Simulation summary

amine-functionalized monoclinic HfO2(001) bearing 3.8 bridging NH2 and 3.8 bridging OH groups per square nanometer, surface Hf atom (bonded to 5 O and N, and to O of the adsorbate; 1.2 Å below the adsorbate-free surface's top heavy atom) beside intact adsorbed acetylacetone (enol), surface coverage 0.95 nm⁻² | PBEsol ΔSCF on r²SCAN+rVV10 geometries (remark: its lab check passed, but had no case like this; the surface is metastable, as it has a lower form; its calibration, in a metal, may not carry over; at best metastable, as a reacted form is lower; less sure for a transition metal in a compound) | core-level Hf 4f7/2 binding energy (from the vacuum level of the adsorbate-free surface, calibrated to one measured line) 20.38 eV